First-principles data

## Ge(111):H with a single H on every topmost Ge atom, O atom (in ClMoO2; bonded to Mo; one of 2 alike) of the adsorbed product of the step Ge-H* + MoO2Cl2 → Ge-MoO2Cl* + HCl, coverage 0.80 per nm²
r²SCAN ΔSCF on r²SCAN+rVV10 geometries results
remark: not checked against measurements; the product may have lower forms
ΔBE_initial(O 1s) vs. O bonded to Mo in MoO2Cl2(g): -0.84 eV